Calculated properties

formula, case, theory, remark, net Pt atom uptake per ALD cycle at 100 °C [atoms/nm²], net Pt atom uptake per ALD cycle at 200 °C [atoms/nm²], net Pt atom uptake per ALD cycle at 300 °C [atoms/nm²]
"thermal ALD of Pt on Pt(111) from Pt(CH3)2(CO)2, then HCHO", "doses: 10 Pa for 2 s then 100 Pa for 10 s, with 5 s purges", a mean-field microkinetic model on r²SCAN+rVV10//rev-vdW-DF2 (worse than guessing on published processes), "this model missed its lab check; the model has no sink for the precursor's carbon, so any that stays limits growth; saturation is unsure, as dense layers rebuild the surface; self-limited growth, with solid C favoured", 7.6, 11, 0.18